Relaxed structures from a DFT study of the aqueous oxidation of the Si-H bond of Si(SiH3)(OH)2-H (a cluster model of silicon) by peracetic acid with HF; 3 further explicit waters, its parts already together

They can include metastable forms and fragments. Learned potentials proposed many of the starting structures.

The reactants' complex (2 C, 1 F, 17 H, 8 O and 2 Si atoms, singlet), relaxed in B3LYP-D4 in a continuum of water:
30
pbc="F F F"
O -0.273 0.978 1.475
Si -1.381 -0.186 1.907
O -1.023 -1.662 1.264
Si -3.52 0.53 1.233
H -1.22 -0.356 3.367
O 2.34 0.565 1.432
O 2.305 -0.844 1.19
C 2.19 -1.164 -0.115
C 2.138 -2.646 -0.3
O 2.123 -0.334 -1.003
F -1.667 -1.915 -1.336
O -0.383 -0.155 -2.312
O 2.085 2.473 -1.209
O -0.567 2.148 -0.896
H -0.429 1.465 0.616
H -1.114 -1.141 -1.773
H -4.552 -0.476 1.601
H -3.552 0.719 -0.242
H -3.87 1.823 1.88
H -1.25 -1.825 0.32
H 1.166 -2.893 -0.755
H 2.254 -3.185 0.647
H 2.93 -2.936 -1.006
H 0.55 -0.324 -2.066
H -0.593 0.703 -1.859
H 2.508 2.968 -0.491
H 2.228 1.528 -0.984
H 1.357 0.778 1.507
H 0.366 2.454 -1.05
H -1.148 2.911 -1.041

The products' complex (2 C, 1 F, 17 H, 8 O and 2 Si atoms, singlet), relaxed in B3LYP-D4 in a continuum of water:
30
pbc="F F F"
O 0.856 -0.579 1.12
Si 0.361 0.548 2.184
O -1.268 0.664 2.281
Si 1.506 2.551 1.8
H 0.426 -1.492 1.042
O -0.216 -2.947 0.912
O -0.851 1.479 -0.934
C -1.493 0.339 -1.011
C -1.107 -0.63 -2.088
O -2.373 0.1 -0.174
F 0.769 0.068 3.686
O 1.265 1.66 -2.379
O 2.62 -0.184 -0.956
O -2.868 -2.508 0.525
H 1.658 2.538 -2.26
H -1.789 0.567 1.45
H 1.169 3.517 2.878
H 1.139 3.141 0.491
H 2.97 2.298 1.825
H 0.146 -3.41 0.14
H -0.093 -1.003 -1.872
H -1.808 -1.472 -2.114
H -1.073 -0.124 -3.064
H 1.858 1.032 -1.883
H -0.05 1.557 -1.567
H 3.471 0.08 -0.576
H -3.266 -3.009 -0.203
H 2.029 -0.34 -0.182
H -2.798 -1.582 0.194
H -1.189 -2.858 0.732

An intermediate (2 C, 1 F, 17 H, 8 O and 2 Si atoms, singlet), relaxed in B3LYP-D4 in a continuum of water:
30
pbc="F F F"
O -0.36 1.507 2.635
Si -0.342 0.009 1.214
O 1.155 0.574 0.705
Si -2.232 1.091 0.341
H -0.379 -0.866 2.404
O -0.383 -1.492 0.235
O -0.308 -1.196 -1.173
C -1.222 -1.884 -1.898
C -1.115 -1.512 -3.347
O -2.01 -2.666 -1.414
F 1.883 2.813 0.128
O 2.939 -1.03 -0.377
O 0.192 3.98 1.935
O 1.648 -3.381 0.196
H -0.167 2.466 2.384
H 1.792 -0.066 0.256
H -3.356 0.932 1.303
H -2.665 0.536 -0.966
H -1.976 2.546 0.172
H 0.812 3.783 1.202
H -1.986 -0.884 -3.596
H -1.166 -2.428 -3.953
H -0.195 -0.957 -3.565
H 1.869 -3.757 1.062
H 2.59 -1.941 -0.211
H 2.976 -0.945 -1.343
H -0.574 4.402 1.514
H 0.164 1.319 3.432
H 1.569 1.883 0.375
H 0.844 -2.836 0.349
